Calculated properties

At the PBEsol level, the [1-11]-oriented step edge on the (110) face of AlRu [Pm-3m] (unreconstructed monolayer-high step modeled by a (5 4 -1) vicinal slab with 10.9 Å terraces, at the Al site having 8 neighbors within a radius of 3.09 Å) shows an outward displacement from the bulk site (normal to the vicinal surface) of -0.08 Å and a mean change in its bond lengths from the bulk of -1.3 %.

According to rev-vdW-DF2//r2SCAN+rVV10, the reaction O-SiH3* + N2O → O-SiH2(OH)* + N2 (oxidant's insertion; following O-H* + SiH3(NiPr2) → O-SiH3* + HNiPr2; the grafted Si is bonded to one O of the surface) on alpha-cristobalite SiO2 (101) surface, single silanol coverage 4.9 /nm² (lateral cell area of 1.63 nm²) (remark: not checked against measurements) has an activation barrier (from the adsorbed state) of 1.90 eV, a transition-state energy (relative to the separated reactants) of 1.65 eV, a reverse barrier (from the adsorbed products) of 5.57 eV and an overall barrier (largest rise from any state to a later one, desorption included) of 1.90 eV.

At the r2SCAN + Boltzmann transport with a constant mean free path level, AuLuGe [P6_3mc] (r²SCAN geometry) (remark: not checked against measurements) shows a transverse orbital magnetoresistance Δρ/ρ (averaged over three axes, with field times mean free path at 100 T nm) of 2.9 %, a transverse orbital magnetoresistance Δρ/ρ (averaged over three axes, with field times mean free path at 1000 T nm) of 130 %, a longitudinal orbital magnetoresistance Δρ/ρ (averaged over three axes, with field times mean free path at 100 T nm) of 0.61 % and a longitudinal orbital magnetoresistance Δρ/ρ (averaged over three axes, with field times mean free path at 1000 T nm) of 13 %.

According to transition-state theory on optB88-vdW//r2SCAN+rVV10, Si2H6 adsorbed on OH-terminated amorphous Al2O3 (7.2 OH nm⁻²) (slab cell with a surface area of 1.11 nm²) (remark: not checked against measurements; includes a surface proton's move; one patch of a glass that a learned potential made; the slab has a lower form) has a Arrhenius activation energy of molecular desorption (250 °C) of 0.60 eV, a log10 of the rate constant of molecular desorption in s⁻¹ (150 °C) of 8.8, a log10 of the rate constant of molecular desorption in s⁻¹ (250 °C) of 10.2, a log10 of the rate constant of molecular desorption in s⁻¹ (350 °C) of 11.1 and a log10 of the rate constant of molecular desorption in s⁻¹ (450 °C) of 11.8.

According to rev-vdW-DF2, Ta(C2H5)I4 on Al-terminated Al3Ta(110) has a net Bader charge on the adsorbate of -2.02 e, a work function change on adsorption (one adsorbate per 1.4 nm²) of 1.02 eV and a highest harmonic wavenumber of the adsorbate of 2999 cm-1.

At the r2SCAN level, interstitial F in non-crystalline In-Zn oxide of metal ratio In:Zn = 5:1 (charge -1, as a fluoride ion, with F bonded to In at 2.29 Å, Zn at 2.30 Å, In at 2.35 Å, In at 2.65 Å) (remark: a learned potential made the glass) shows a highest harmonic wavenumber of the defect's atoms, with the host held of 310 cm-1 and a Bader charge of that F of -0.82 e.

According to rev-vdW-DF2, dissociation of adsorbed SiCl3N(CH3)2 into SiCl2N(CH3)2* and Cl* on Si-terminated Mo3Si(110) has a Si-Cl distance in the transition state (breaking bond) of 2.13 Å, a magnitude of the transition state's imaginary frequency (rigid slab) of 69 cm-1, a net Bader charge on the adsorbate in the transition state of -0.19 e and a zero-point correction to the forward barrier of 0.00 eV.

According to r2SCAN+rVV10, one NH3 molecule in amorphous SiOCN with 11 at.% H (Si40O40N18C10H14 model) (at rest in the deepest energy well of a single cell, centered 2.18 Å from the closest atom of the undisturbed matrix, with a closest contact of 2.12 Å between N and H) (remark: the glass is a bond-switching model) has a harmonic wavenumber of the guest with the glass held still (highest mode) of 3520 cm-1, a harmonic wavenumber of the guest with the glass held still (2nd highest mode) of 3520 cm-1, a harmonic wavenumber of the guest with the glass held still (3rd highest mode) of 3410 cm-1, a harmonic wavenumber of the guest with the glass held still (4th highest mode) of 1650 cm-1, a harmonic wavenumber of the guest with the glass held still (5th highest mode) of 1640 cm-1 and a harmonic wavenumber of the guest with the glass held still (6th highest mode) of 1140 cm-1.

According to r2SCAN-D4//ωB97X-D3(BJ), the reaction PH2F(g) + e⁻ → PH2⁺(g) + F(g) + 2e⁻ (remark: not checked against measurements) has a thermochemical threshold energy at 0 K of 14.76 eV.

According to r2SCAN+rVV10//rev-vdW-DF2, the dissociation of adsorbed SiHCH3 into adsorbed CH3 and SiH on the Si-terminated (112) surface of tetragonal WSi2 (remark: not checked against measurements) has a reaction energy (each species adsorbed separately) of -0.31 eV.

At the rev-vdW-DF2 level, Ni(CH2CHCH2)Cp adsorbed on Al/Ni-terminated NiAl(110) precovered with 2.1 CH2CHCH2 per nm² (lateral cell area: 0.94 nm²) (remark: this method missed its lab check on clean surfaces) shows a formation energy (against Ni(CH2CHCH2)Cp(g)) of -0.71 eV and a change in adsorption energy from the clean surface (positive if weaker) of -0.11 eV.

At the one-shot HSE06 on r2SCAN+rVV10 orbitals and geometries level, a Pca2_1 Hf0.5Zr0.5O2 (111) slab in vacuum (5 cation layers) (polarization along c, Hf and Zr on alternating planes, (1×2) surface cell of 91 Å² with 1 extra F⁻ on the positive side and 1 F on O sites on the negative side) (remark: not checked against measurements) shows an energy of the crystal that it was cut from relative to the bulk monoclinic (P21/c) phase of 66.1 meV per cation and a change in ionisation energy from the bare film (from the bulk band edge, mean of both faces) of 0.15 eV.

According to r2SCAN, near-interface H interstitial in Si3N4/Si(001) (4.3 Å from interface 2 in a-Si3N4, bonded to 1 N for q = +1 and to 1 Si for q = -1) (remark: one site in one model; the same calculation in HSE06 missed its lab check) has a transition level above valence band of Si (+1/-1) of 0.70 eV.

According to optB88-vdW//rev-vdW-DF2, N2O* → NO* + N* on ethylbenzene-precovered Ru(0001) (1.3 molecules/nm²) (1.59 nm² cell, PhEt: ethylbenzene) (remark: the same calculation in rev-vdW-DF2 missed its lab check on clean surfaces' barriers) has an activation barrier from the adsorbed reactant of 0.12 eV, a reverse activation barrier from the separately adsorbed products of 2.15 eV and an energy of the transition state relative to the gas-phase reactant of -1.33 eV.

At the ωB97M-V//ωB97X-D3(BJ) level, gas-phase F⁺ formation via e⁻ + CaF → Ca + F⁺ + 2e⁻ (remark: not checked against measurements) shows a thermochemical threshold energy at 0 K of 22.78 eV.

According to r2SCAN, the N dopant at the O site of amorphous Ga-Zn-O with cation ratio Ga:Zn = 1:2 (O site originally coordinated by Ga (1.82 Å) and two Zn (1.92 and 1.99 Å)) (remark: a learned potential made the glass; not checked against measurements, and a related check on crystals missed; a single hole may be bound too weakly; one site in one model; the holes would rather be in the valence band) has an effective correlation energy U of 1.25 eV.